{"compound": "a free-standing (111) film of 5 cation layers cut from polar orthorhombic (Pca21) ZrO2", "system": "polar axis c, at -1.5% biaxial strain, with 1 × (OH⁻ added on the positive face and H⁺ added on the negative face) per 44 Å² cell", "method": "one-shot HSE06 on r2SCAN+rVV10 orbitals and geometries", "remark": "not checked against measurements; sensitive to the arrangement of H; the k-mesh can miss a band edge", "ionisation energy (polarization's positive face) [eV]": 7.33, "ionisation energy (polarization's negative face) [eV]": 7.11, "electron affinity (polarization's positive face) [eV]": 1.88, "electron affinity (polarization's negative face) [eV]": 1.66, "computed band gap (counting any surface states) [eV]": 5.45}
{"compound": "a free-standing (010) film of 8 cation layers cut from non-polar orthorhombic (Pbcn) HfO2", "system": "indexed on a 4.9 × 5.7 × 5.2 Å cell, bare", "method": "HSE06 on r2SCAN+rVV10 geometries", "remark": "this method missed its lab check; the k-mesh can miss a band edge", "ionisation energy (from the bulk band edge, mean of both faces) [eV]": 8.53}